dimerized Si(100) slab (2×1 reconstruction, one terminal H per dimer atom), band of the skeletal bend at N bonded to two C and Hf (mixed with the skeletal bend at Hf bonded to five C, two N and Si; motion of the slab's own bonds; 2 modes per cell) at the reacting site after the step Si-H* + HfCp(NMe2)3 → Si-Hf(C5H5)(NMe2)2* + HNMe2, slab model with a cell area of 1.2 nm²
functional: r2SCAN+rVV10
remark: the product may have lower forms; less sure, as it couples to atoms that were held
harmonic vibrational frequency (intensity-weighted average): 333 1/cm
harmonic wavenumber ν̃ of the deuterated analogue (D instead of H): 289 1/cm

SiO2(101) (α-cristobalite, 4.9 single silanols/nm²), band of the O-H stretch of weakly hydrogen-bonded OH bonded to Si (one mode per cell) at the reacting site before the step O-H* + Si(nPr)Cl3 → O-Si(nPr)Cl2* + HCl, slab model with a cell area of 1.6 nm²
functional: GGA-PBEsol
remark: such values missed their lab check in r2SCAN+rVV10
harmonic frequency: 3493 1/cm